Calculated properties

| Formula | Symmetry | Case | Theory | Remark | Result |
|---|---|---|---|---|---|
| WSi | No. 187 | - | AM05 | - | min. optical phonon freq. at Γ (imag. as negative) 331.2 cm⁻¹ |
| MnCaO2 | No. 141 | - | PBE | doubtful | hole effective mass (harmonic mean over directions) 1.362 m0 |
| aluminium niobate | No. 60 | -2.4% biaxial strain parallel to (001) | PBE0 | - | calculated bandgap energy 4.98 eV |
| Re4S3Se5 | P3m1 | - | LDA | doubtful: it includes the strain energy of another functional's geometry | formation enthalpy -0.26 eV per atom |
| CoNi2Si6 | Immm | at 2.5 GPa | r2SCAN | - | density of electronic states g(E) within roughly 0.2 eV on either side of the Fermi level 0.119 states/eV per atom |
| In3As2Sb | No. 44 | uniaxial [100] strain of -2% | PBE | - | atomic volume 31.5 Å3/atom |
| ZnCu6 | No. 166 | - | PBEsol | - | a-axis length 2.553 Å; lattice parameter c 43.34 Å; density 9.097 g cm⁻³; mean nearest-neighbour distance 2.521 Å; min. Zn–1NN distance 2.553 Å; maximum first-shell Zn–neighbour separation r_max 2.586 Å |
| SnAuLu | No. 216 | at 3 GPa | PBE+SOC | - | calculated bandgap energy 0.00 eV |